First-principles data

compound & space group & functional & result \\
\hline
delafossite AgInO2 & R-3m & the study of doping limits (r²SCAN+rVV10, against HSE06's band edges) & n-type pinning energy below the CBM -0.73 eV; p-type pinning level E$_{pin}$ − E$_{VBM}$ -0.32 eV \\
Cd$_{2}$Mg$_{2}$Te$_{3}$Se & C2, #5 & the study of doping limits (r²SCAN+rVV10, against HSE06's band edges) & n-type pinning energy below the CBM -0.12 eV; p-type pinning level E$_{pin}$ − E$_{VBM}$ 0.18 eV \\
ordered GaAs$_{0.875}$P$_{0.125}$ & F$\bar{4}$3m, #216 & the study of doping limits (r²SCAN, against HSE06's band edges) & n-type pinning energy below the CBM -0.23 eV; p-type pinning level E$_{pin}$ − E$_{VBM}$ -0.79 eV; doping limit (lesser of n-type and p-type) -0.79 eV \\
Cu2CdSiTe2Se2 & Fmm2 & the study of doping limits (r²SCAN+rVV10, against HSE06's band edges) & n-type pinning energy below the CBM 0.61 eV; p-type pinning level E$_{pin}$ − E$_{VBM}$ -0.11 eV; doping limit (lesser of n-type and p-type) -0.11 eV \\
Al$_{3}$Sr$_{3}$N$_{5}$ & P$\bar{1}$, #2 & the study of doping limits (r²SCAN, against HSE06's band edges) & n-type pinning energy below the CBM 0.05 eV; p-type pinning level E$_{pin}$ − E$_{VBM}$ 0.45 eV \\
ordered MgSe$_{0.8}$S$_{0.2}$ & Immm, #71 & the study of doping limits (r²SCAN+rVV10, against HSE06's band edges) & n-type pinning energy below the CBM -0.20 eV; p-type pinning level E$_{pin}$ − E$_{VBM}$ -0.16 eV \\
monoclinic NbYO$_{4}$ & - & the study of doping limits (r²SCAN, against HSE06's band edges) & n-type pinning energy below the CBM 0.43 eV; p-type pinning level E$_{pin}$ − E$_{VBM}$ 1.25 eV \\
SnZn$_{3}$Cs$_{2}$P$_{4}$ & Cm, #8 & the study of doping limits (r²SCAN+rVV10, against HSE06's band edges) & n-type pinning energy below the CBM -0.03 eV; p-type pinning level E$_{pin}$ − E$_{VBM}$ 0.03 eV \\
orthorhombic Ta$_{3}$N$_{5}$ & - & the study of doping limits (r²SCAN, against HSE06's band edges) & n-type pinning energy below the CBM -0.60 eV; p-type pinning level E$_{pin}$ − E$_{VBM}$ 1.38 eV; doping limit (lesser of n-type and p-type) -0.60 eV \\
GeSb$_{2}$Te$_{4}$ & R3m, #160 & the study of doping limits (r²SCAN+rVV10, against HSE06's band edges) & n-type pinning energy below the CBM 0.62 eV; p-type pinning level E$_{pin}$ − E$_{VBM}$ -0.13 eV \\
alpha-Dy$_{2}$S$_{3}$ & - & the study of doping limits (r²SCAN, against HSE06's band edges) & n-type pinning energy below the CBM -1.12 eV; p-type pinning level E$_{pin}$ − E$_{VBM}$ 0.09 eV \\
K2ZnGeSe4 & I-42m & the study of doping limits (r²SCAN, against HSE06's band edges) & n-type pinning energy below the CBM 1.13 eV; p-type pinning level E$_{pin}$ − E$_{VBM}$ 0.31 eV; larger of the n-type and p-type doping limits 1.13 eV \\
BeZn$_{2}$O$_{3}$ & Imm2, #44 & the study of doping limits (r²SCAN, against HSE06's band edges) & n-type pinning energy below the CBM -0.80 eV; p-type pinning level E$_{pin}$ − E$_{VBM}$ 0.35 eV; doping limit (lesser of n-type and p-type) -0.80 eV \\
AlTeI & P2$_{1}$/c, #14 & the study of doping limits (r²SCAN+rVV10, against HSE06's band edges) & n-type pinning energy below the CBM 0.66 eV \\
Sn$_{2}$BeMgP$_{4}$ & I$\bar{4}$, #82 & the study of doping limits (r²SCAN+rVV10, against HSE06's band edges) & n-type pinning energy below the CBM 0.266 eV; p-type pinning level E$_{pin}$ − E$_{VBM}$ 0.60 eV \\
K2SiTe5 & I4/mcm & the study of doping limits (r²SCAN, against HSE06's band edges) & n-type pinning energy below the CBM 0.638 eV \\